Formula  Symmetry  System  Method  Computed E$_{g}$ (direct) [eV]  measured
chalcopyrite AgGaS2  I-42d  -  HSE06@PBE  2.161  band gap 2.73 eV (direct)
SiGe2N4  P21/m  (010) surface, 6.0 Å film  PBEsol  1.446  -